| Crystal | Symmetry | Case | Method | E_strained − E_unstrained [meV per atom] | Mean biaxial stress (tension positive) [GPa] |
|---|---|---|---|---|---|
| CsNaSeF6 | P312 | -1% biaxial strain in the (0001) plane | PBEsol | 0.482 | -0.385 |